First-principles data

wurtzite Al0.75Sc0.25N with Ga on 16.7% of the cation sites, (0001) film at +2% biaxial strain, one quasi-random Al28Sc12Ga8N48 cell by LDA (remark: not checked against measurements) → c-axis longitudinal speed of sound under open-circuit conditions 8.29 km/s
Mg and Si co-doped wurtzite GaN (16.7% and 16.7% of cation sites, respectively), stress-free, one quasi-random Ga32Mg8Si8N48 cell by HSE06 (remark: not checked against measurements) → c-axis longitudinal speed of sound under open-circuit conditions 8.44 km/s
wurtzite AlN alloyed with La at 16.7% of the cation sites, (0001) film at -1% biaxial strain, one quasi-random Al40La8N48 cell by r2SCAN+rVV10 (remark: not checked against measurements) → c-axis longitudinal speed of sound under open-circuit conditions 8.86 km/s
Zn and Ti co-doped wurtzite GaN (8.33% and 8.33% of cation sites, respectively), (0001) film at -2% biaxial strain, one quasi-random Ga40Zn4Ti4N48 cell by r²SCAN (remark: not checked against measurements) → c-axis longitudinal speed of sound under open-circuit conditions 8.11 km/s
cation-deficient wurtzite Al$_{0.67}$Sc$_{0.33}$N with 4.17% of cation sites vacant to compensate Hf on 12.5% of cation sites, stress-free, one quasi-random Al24Sc16Hf6N48 cell by r²SCAN → c-axis longitudinal speed of sound under open-circuit conditions 7.23 km/s
Zn and Nb co-doped wurtzite GaN (25% and 12.5% of cation sites, respectively), stress-free, one quasi-random Ga30Zn12Nb6N48 cell by PBEsol (remark: not checked against measurements) → c-axis longitudinal speed of sound under open-circuit conditions 6.98 km/s
wurtzite AlN doped with In (25% of all cation sites), with the dopants filling adjacent c-planes in sequence, stress-free, Al36In12N48 cell by HSE06 → c-axis longitudinal speed of sound under open-circuit conditions 9.28 km/s
In and Gd co-doped wurtzite AlN (4.17% and 4.17% of cation sites, respectively), stress-free, one quasi-random Al44In2Gd2N48 cell by LDA → c-axis longitudinal speed of sound under open-circuit conditions 9.76 km/s
Be,O-codoped wurtzite Al$_{0.75}$Sc$_{0.25}$N with 2.08% of the cation sites occupied by Be and 2.08% of the anion sites by O, stress-free, one quasi-random Al35Sc12BeN47O cell by HSE06 → c-axis longitudinal speed of sound under open-circuit conditions 9.32 km/s
GaN in the wurtzite structure, stress-free by r2SCAN+rVV10 (remark: not checked against measurements) → c-axis longitudinal speed of sound under open-circuit conditions 8.17 km/s
wurtzite GaN alloyed with Yb at 33.3% of the cation sites, stress-free, one quasi-random Ga32Yb16N48 cell by r2SCAN+rVV10 (remark: not checked against measurements) → c-axis longitudinal speed of sound under open-circuit conditions 5.73 km/s
wurtzite GaN alloyed with Y at 50% of the cation sites, stress-free, one quasi-random Ga24Y24N48 cell by LDA (remark: not checked against measurements) → c-axis longitudinal speed of sound under open-circuit conditions 6.11 km/s
Mg and Si co-doped wurtzite Al$_{0.67}$Sc$_{0.33}$N (4.17% and 4.17% of cation sites, respectively), stress-free, one quasi-random Al28Sc16Si2Mg2N48 cell by r2SCAN+rVV10 → c-axis longitudinal speed of sound under open-circuit conditions 8.75 km/s
wurtzite Al0.75Sc0.25N with Zn on 8.33% of the cation sites and Ti on 8.33% of the cation sites, stress-free, one quasi-random Al28Sc12Ti4Zn4N48 cell by r²SCAN → c-axis longitudinal speed of sound under open-circuit conditions 8.53 km/s
wurtzite AlN alloyed with Sc at 41.7% of the cation sites, (0001) film at +2% biaxial strain, one quasi-random Al28Sc20N48 cell by r²SCAN (remark: not checked against measurements) → c-axis longitudinal speed of sound under open-circuit conditions 8.09 km/s
wurtzite AlN alloyed with La at 8.33% of the cation sites, (0001) film at -3% biaxial strain, one quasi-random Al44La4N48 cell by r²SCAN (remark: not checked against measurements) → c-axis longitudinal speed of sound under open-circuit conditions 10.19 km/s
wurtzite GaN with Li on 8.33% of the cation sites and Hf on 16.7% of the cation sites, stress-free, one quasi-random Ga36Hf8Li4N48 cell by LDA (remark: not checked against measurements) → c-axis longitudinal speed of sound under open-circuit conditions 6.36 km/s
wurtzite BeO alloyed with Zn at 33.3% of the cation sites, stress-free, one quasi-random Be32Zn16O48 cell by PBEsol (remark: not checked against measurements) → c-axis longitudinal speed of sound under open-circuit conditions 8.85 km/s
Mg and Si co-doped wurtzite GaN (8.33% and 8.33% of cation sites, respectively), stress-free, one quasi-random Ga40Mg4Si4N48 cell by PBEsol (remark: not checked against measurements) → c-axis longitudinal speed of sound under open-circuit conditions 8.06 km/s
wurtzite AlN with Ca on 12.5% of the cation sites and Ti on 12.5% of the cation sites, stress-free, one quasi-random Al36Ca6Ti6N48 cell by r²SCAN → c-axis longitudinal speed of sound under open-circuit conditions 9.41 km/s
wurtzite GaN with Mg on 4.17% of the cation sites and Zr on 4.17% of the cation sites, stress-free, one quasi-random Ga44Mg2Zr2N48 cell by r²SCAN (remark: not checked against measurements) → c-axis longitudinal speed of sound under open-circuit conditions 7.87 km/s
Ca and Ta co-doped wurtzite GaN (16.7% and 8.33% of cation sites, respectively), stress-free, one quasi-random Ga36Ca8Ta4N48 cell by r2SCAN+rVV10 (remark: not checked against measurements) → c-axis longitudinal speed of sound under open-circuit conditions 6.68 km/s
wurtzite GaN alloyed with In at 8.33% of the cation sites, (0001) film at 0% biaxial strain, one quasi-random Ga44In4N48 cell by r²SCAN (remark: not checked against measurements) → c-axis longitudinal speed of sound under open-circuit conditions 7.86 km/s
wurtzite ZnO alloyed with Cd at 33.3% of the cation sites, stress-free, one quasi-random Zn32Cd16O48 cell by r²SCAN (remark: not checked against measurements) → c-axis longitudinal speed of sound under open-circuit conditions 5.62 km/s